First-principles data

Q: What does revTPSS give for Ru3Ir in Pmm2 (+3% biaxial strain in the (001) plane) (remark: doubtful)?
A: The ⟨v_F⟩ is 5.027 10⁵ m/s.

Q: What does r2SCAN give for CaSn in Cmcm (remark: doubtful)?
A: The ⟨v_F⟩ is 4.080 10⁵ m/s.

Q: What does PBE give for NaAuCl2 in P4/mmm?
A: The ⟨v_F⟩ is 3.544 10⁵ m/s.

Task: estimate the PBEsol result for α-cobalt metal (remark: doubtful).
Answer: ⟨v_F⟩ 3.609 10⁵ m/s

Task: estimate the LDA+SOC result for D022 vanadium trialuminide in I4/mmm.
Answer: ⟨v_F⟩ 2.102 10⁵ m/s

Task: estimate the LDA result for La3Pb in Pm-3m (remark: doubtful).
Answer: ⟨v_F⟩ 3.572 10⁵ m/s

Task: estimate the PBE+D3 result for fcc metallic silver.
Answer: ⟨v_F⟩ 14.17 10⁵ m/s

Q: What does PBEsol give for LuIn3 in Pm-3m (-1.2% biaxial strain in the (001) plane) (remark: doubtful)?
A: The ⟨v_F⟩ is 7.135 10⁵ m/s.

Q: What does LDA give for Tl3Al in P-6m2 (at 2 GPa)?
A: The ⟨v_F⟩ is 9.089 10⁵ m/s.

Q: What does r2SCAN give for CoAgAl in I4mm (-0.8% uniaxial strain along [001])?
A: The ⟨v_F⟩ is 4.696 10⁵ m/s.

Q: What does PBE give for HfTaN2 in P-6m2 (remark: doubtful)?
A: The ⟨v_F⟩ is 4.820 10⁵ m/s.

Q: What does PBE give for HfZrN2 in P-6m2 (-0.5% uniaxial strain along [1-100]) (remark: doubtful)?
A: The ⟨v_F⟩ is 4.616 10⁵ m/s.